Computed values

Q: What does HSE give for a substitutional P at the Si dangling-bond site (three N neighbours) near the interface between Si3N4 and the polar faces of GaN (5.1 Å from the N-face GaN (000-1) interface (interface 2) into the amorphous Si3N4) (remark: one site in one model; this method missed its lab check)?
A: The isotropic P-31 hyperfine coupling of the atom with the most spin (charge state -1) is 70.6 MHz.